We ran ωB97M-V//r²SCAN+rVV10 on the reaction O-H* + Hf(NMe2)4 → O-Hf(NMe2)3* + HNMe2 (Hf(NMe2)4 = tetrakis(dimethylamido)hafnium) at a full inhibitor layer of butylamine (bound by BuNH2 + OH* → C4H10N* + H2O; 4.2 per nm²) on a-HfO2 (6.7 OH/nm²) (1.19 nm² surface unit cell) (remark: not checked against measurements; a surface atom is drawn up, over an unknown barrier; an unconfirmed saddle; one patch of a glass that a learned potential made) and found that its transition-state energy referenced to the reactants at infinite separation is 1.56 eV, its activation barrier from the adsorbed state is 2.41 eV and its TS energy on the inhibited surface relative to that on the uninhibited surface, each at its best site is 3.69 eV.